According to a search for hops corrected in HSE06 (with a learned potential, which alone relaxed some or all structures), MoFe2Sr3O9 in No. 12 has a HSE06 migration energy for vacancy-mediated O diffusion along the most favorable pathway of 1.05 eV.